Computed values

According to G0W0 from r2SCAN, FrLi3Al8Sb4Te8 [I-4m2] has a quasi-particle gap from single-shot GW of 2.31 eV.

At the G0W0 from r2SCAN level, GaLiS₈Se₂Zn₈ [P2₁] shows a quasi-particle gap from single-shot GW of 3.38 eV.